LDA run on Mn3Pt (space group P63/mmc, No. 194), (0001) surface plane, slab thickness = 7.9 Å (remark: doubtful) finished: electron work function = 5.57 eV
LDA run on MnFePBr (space group Pmm2), sheet, 1 layer (remark: doubtful) finished: electron work function = 5.38 eV
rVV10 run on NiGaS2Br2 (space group Pmm2, No. 25), 2D sheet, 1-layer slab (remark: doubtful) finished: electron work function = 5.82 eV
PBEsol run on VMoN2 (space group P-6m2, No. 187), (11-20) surface plane, slab thickness = 4.2 Å finished: electron work function = 4.01 eV
PBE run on AgIn (space group C2/m, No. 12), (100) surface plane, slab thickness = 9.8 Å finished: electron work function = 4.07 eV
PBEsol run on MgZn2Te3, (100) film, about 11 Å thick ({110} on the underlying cubic axes), with O for the outermost Te finished: electron work function = 4.37 eV
PBE run on Si5CGe4 (space group Imm2, No. 44), (100) surface plane, slab thickness = 5.6 Å finished: electron work function = 4.61 eV
PBE+D3(BJ) run on Zr2S2SeTe (space group Pm, No. 6), 2D sheet, 1-layer slab (remark: doubtful) finished: electron work function = 4.95 eV
PBEsol run on NaTh3 (space group Pm-3m, No. 221), (111) surface plane, slab thickness = 8.6 Å finished: electron work function = 3.57 eV
LDA run on Hf3S5Te (space group Cm, No. 8), 2D sheet, 2 monolayers finished: electron work function = 5.28 eV
PBE run on TiMoN2 (space group P-6m2, No. 187), (11-20) surface plane, slab thickness = 4.3 Å finished: electron work function = 3.86 eV
PBE run on Sb3N5 (space group Cmcm, No. 63), (001) surface plane, slab thickness = 5.2 Å finished: electron work function = 5.16 eV
PBEsol run on zirconium monotelluride (space group P-6m2, No. 187), (11-20) surface plane, slab thickness = 11.4 Å finished: electron work function = 3.72 eV
PBEsol run on CoNiAs2 (space group P-3m1, No. 164), (11-20) surface plane, slab thickness = 5.4 Å finished: electron work function = 4.78 eV
PBE run on Nb2CN (space group R-3m), (10-10) surface, 5.4 Å film finished: electron work function = 4.25 eV
PBEsol run on WGeSi (space group C2/m, No. 12), (100) surface plane, slab thickness = 8.0 Å finished: electron work function = 4.54 eV
HSE06 run on tantalum nitride, thin film exposing the (10-10) face, thickness ≈ 8 Å, W substituted for the outermost Ta (remark: doubtful: this k-mesh is coarse for a metal) finished: electron work function = 4.59 eV
r2SCAN run on Y2Sc2Si3 (space group P-6m2, No. 187), (11-20) surface plane, slab thickness = 9.4 Å finished: electron work function = 3.75 eV
r2SCAN run on AuCoAs2 (space group P-3m1, No. 164), (11-20) surface plane, slab thickness = 3.8 Å finished: electron work function = 4.70 eV
PBE+D3(BJ) run on CuClBr (space group Cm, No. 8), 2D sheet, 5 monolayers (remark: doubtful) finished: electron work function = 6.51 eV
r2SCAN run on ScIn2GaN4 (space group R-3m, No. 166), (11-20) surface plane, slab thickness = 8.0 Å finished: electron work function = 4.44 eV
PBE run on MoReS4, point defect V_{Re} (q = 0) in a sheet, 36 atoms/cell finished: electron work function = 4.88 eV
PBE run on TaMoCo2 (space group Pmmm, No. 47), (110) surface plane, slab thickness = 8.6 Å finished: electron work function = 4.39 eV
PBE run on Pt2S2SeTe (space group P3m1, No. 156), 2D sheet, 3 monolayers (remark: doubtful) finished: electron work function = 5.73 eV